3R-MoS2 (R3m), sheet, 3 layers by PBE+D3(BJ) (remark: doubtful) → electron affinity (EA) 4.16 eV; vs measured: MoS2 (P63/mmc): electron affinity = 4 eV
CoTe2 (Pnnm), Cd substituting for Co, 1 in 8 by AM05 (remark: doubtful: it includes the strain energy of another functional's geometry) → energy of substitution 1.29 eV